compound & space group & case & experiment & functional & remark & result \\
\hline
Y$_4$N$_2$S$_2$Se & C2/m, no. 12 & neutral nitrogen vacancy, supercell size: 27 atoms & - & r2SCAN & - & mean outward displacement of first-shell atoms from the defect site 0.169 Å; greatest distance moved by any host atom 0.271 Å \\
(10-10) Zr$_6$AlAs$_2$ surface & P-62m, no. 189 & 19.0 Å thick layer & - & HISS & doubtful: it includes the strain energy of another functional's geometry & surface energy per unit area 1.84 J/m² \\
ordered YSc$_{0.5}$Al$_{0.5}$N$_2$ & C2/m, no. 12 & strontium dopant on an yttrium site, sublattice concentration 1/8 & - & r2SCAN & doubtful & substitution energy 3.82 eV \\
(100) K$_2$SnBr$_4$ surface & C2/m, no. 12 & 12.4 Å thick layer & - & PBEsol & - & theoretical band-gap energy 2.69 eV \\
Ti$_2$NbIn & Fm-3m, no. 225 & - & - & PET-OMAD-S (machine-learned potential) & - & bulk modulus B$_0$ 125 GPa \\
(10-10) AuBi surface & P6$_3$/mmc, no. 194 & 15.9 Å thick layer & - & HSE06 & doubtful: it includes the strain energy of another functional's geometry & surface energy per unit area 0.42 J/m² \\
ordered Ga$_{0.2}$Al$_{0.8}$N & Cm, no. 8 & neutral fluorine in an interstitial position, supercell size: 50 atoms & - & LDA & doubtful & total magnetization of the cell 0.082 Bohr magnetons; highest spin moment of any atom 0.007 Bohr magnetons \\
(110) B1 InAs surface & - & 4.0 Å thick layer & InAs (F-43m): surface energy = 0.43 J/m² (single crystal, (110) face, indentation) & PET-MAD-S 1.6 (machine-learned potential) & - & surface energy per unit area 0.45 J/m² \\
Ag2SO3 & P21/c & (001) surface, 14.1 Å film & - & PBEsol & - & IP 6.07 eV \\
Co3Si3Ge & Cm & - & - & PBEsol & - & enthalpy of formation -0.39 eV/atom \\
PtNiAl2 & - & (110) film, about 8 Å thick, with Ti for the outermost Al & - & HSEsol & doubtful & DOS within ~0.2 eV of E$_F$ 0.378 states/eV per atom \\
GaAlSe$_3$ & C2/m, no. 12 & nanosheet, N = 2 layers & - & r²SCAN+D3(BJ) & - & mean nearest-neighbour distance 2.398 Å; thickness excluding van der Waals radii 19.07 Å; average layer-to-layer distance 10.42 Å \\